Simulation summary

AlInSe3 (space group R-3c) was studied in MACE-MPA-0 (machine-learned potential), where its G_Hill equals 11.95 GPa, its Hill-averaged Young's modulus equals 33.30 GPa, its C11 equals 86.65 GPa, its C12 equals 73.30 GPa, its C13 equals 27.38 GPa and its C33 equals 63.40 GPa.
Cd2OFCl (space group Cmme) was studied in SevenNet-l3i5 (machine-learned potential), where its G_Hill equals 6.75 GPa, its Hill-averaged Young's modulus equals 19.09 GPa, its Poisson's ratio (Voigt–Reuss–Hill average) equals 0.415, its longitudinal acoustic velocity (polycrystalline average) equals 3.379 km/s, its transverse wave speed c_T in a polycrystalline solid equals 1.287 km/s and its Debye temperature from elastic wave velocities equals 150.5 K.
PtPdCo (space group I4mm) was studied in MACE-MPA-0 (machine-learned potential), where its G_Hill equals 87.87 GPa, its Hill-averaged Young's modulus equals 231.2 GPa, its C11 equals 354.1 GPa, its C12 equals 107.0 GPa, its C13 equals 167.8 GPa and its C33 equals 284.7 GPa.
Ga3ScO6 (space group R3) was studied in MACE-MPA-0+D3(BJ) (machine-learned potential), where its G_Hill equals 77.96 GPa, its Hill-averaged Young's modulus equals 205.7 GPa, its C11 equals 330.1 GPa, its C12 equals 163.5 GPa, its C13 equals 117.3 GPa and its C33 equals 270.8 GPa.
HfS2 (space group P-3m1) (at the lattice parameters of HfSe2) was studied in rev-vdW-DF2, where its G_Hill equals 15.80 GPa, its Hill-averaged Young's modulus equals 34.72 GPa, its C11 equals 109.3 GPa, its C12 equals 11.70 GPa and its C13 equals -3.06 GPa.
InSb3Se3Te3 (space group R3m) was studied in PET-OMat-S+D3(BJ) (machine-learned potential), where its G_Hill equals 15.20 GPa and its Hill-averaged Young's modulus equals 40.47 GPa.
Mg2ZrHfO6 (space group P4/mmm) was studied in SevenNet-l3i5 (machine-learned potential), where its G_Hill equals 65.74 GPa, its Hill-averaged Young's modulus equals 173.6 GPa, its C11 equals 244.7 GPa, its C12 equals 163.7 GPa, its C13 equals 74.77 GPa and its C33 equals 332.2 GPa.
SnNiAg2 (space group Pm) was studied in PET-OMat-S (machine-learned potential), where its G_Hill equals 19.86 GPa and its Hill-averaged Young's modulus equals 55.17 GPa.